tetragonal ordered In₀.₂₅Ga₀.₅Al₀.₂₅As (P4̄m2)
functional: PET-OMAD-S (machine-learned potential)
bulk modulus: 62 GPa

tetragonal Al3 Ir1 Ni1 Ru1 (P4mm)
functional: LDA
density of states within about 0.2 eV of the Fermi level: 0.267 states/eV per atom

zinc-blende AlP, under biaxial strain of -0.5% in the (001) plane
functional: PET-OMat-S (machine-learned potential)
mean lattice thermal conductivity at 300 K: 89.15 W/(m K)
lattice thermal conductivity across the c axis at 300 K: 87.89 W/(m K)
lattice thermal conductivity along the c axis at 300 K: 91.68 W/(m K)
mean lattice thermal conductivity at 300 K with a single isotope of each element: 89.15 W/(m K)
experimental value: unstrained AlP (cubic, F-43m): thermal conductivity 92 W/(m K); unstrained AlP (zincblende, F-43m): thermal conductivity 0.9 W/(cm K)

NiCuAl3 (P3m1)
functional: r2SCAN
volume: 14 Å³ per atom

tetragonal Ge2 Rh2 Sr1 (I4/mmm)
functional: PBE
volume: 20 Å³ per atom

cubic VFeSb
functional: PET-OMat-S (machine-learned potential)
volume: 16 Å³ per atom

cubic Rb₂Se, P = 1 GPa
functional: PBEsol
remark: doubtful
hole mass (harmonic mean over directions): 2.172 m_e

ZrTaC2 (P4/mmm)
functional: PBEsol
density of states within about 0.2 eV of the Fermi level: 0.283 states/eV per atom
mean Fermi velocity: 7.426 10⁵ m/s
shear modulus (Hill average): 211.9 GPa
Young's modulus (Hill average): 511.1 GPa
elastic constant C11: 547.4 GPa
elastic constant C12: 196.8 GPa